Crystal	Symmetry	Theory	Volume [Å³/atom]
ScZr2Zn	P4mm, no. 99	r²SCAN	21.2